DFT results

When Pb2SSe [R-3m] is calculated with PET-OMat-S (machine-learned potential), the energy relative to the Pmmm phase is -2.86 meV atom⁻¹.